Computed values

Formula & Space group & Case & Method & Remark & ΔE$_{sub}$ [eV] \\
\hline
Ca2Nb3O8 & C2/m & Ta substituting for Nb (site 2 of 2), 1 in 6 & HSE06 & doubtful: it includes the strain energy of another functional's geometry & -0.83 \\
CsPH & P1 & $\mathrm{K_{Cs}}$ defect (10-fold site), substitution level 1/12 & r2SCAN & - & 0.22 \\
CuMn$_{5}$S$_{8}$ & I-4m2 & $\mathrm{Cd_{Mn}}$ defect (4-fold site), substitution level 1/10 & HSE06 & doubtful: it includes the strain energy of another functional's geometry & 0.46 \\
Cu$_{2}$HgGeSe$_{2}$Te$_{2}$ & C2 & $\mathrm{Cd_{Hg}}$ defect, substitution level 1/4 & r²SCAN+SOC & doubtful: it includes the strain energy of another functional's geometry & -0.72 \\
ZrTa$_{2}$N & P4/nmm & $\mathrm{O_{N}}$ defect, substitution level 1/8 & HSE06 & - & -1.12 \\
Sc$_{2}$InAl$_{3}$N$_{6}$ & Pmm2 & $\mathrm{Hg_{Al}}$ defect (site 3 of 3), substitution level 1/12 & r2SCAN & - & 7.29 \\
CoSn$_{2}$ & I4/mcm & $\mathrm{Pb_{Sn}}$ defect, substitution level 1/16 & r²SCAN+rVV10 & - & 0.59 \\
B2 VRu & - & $\mathrm{Si_{V}}$ defect, substitution level 1/16 & HSE06 & - & -2.29 \\